First-principles data

According to r²SCAN, an O atom (bonded to 1 In and 3 Zn; 3.33 Å from the defect) at an O vacancy (charge 0; the missing O was bonded to 1 In and 3 Zn; nearest metals Zn at 1.6 Å, In at 1.7 Å, Zn at 1.8 Å, Zn at 2.8 Å and Zn at 3.3 Å) in amorphous InGaZnO4 (remark: not checked against measurements; a learned potential made the glass; includes a lasting rearrangement of the glass; with the core hole its sign may differ) has an initial-state O 1s binding-energy shift (relative to its element's mean in the defect-free film) of 0.15 eV and an initial-state O 1s binding-energy shift (relative to the same atom without the defect) of 0.04 eV.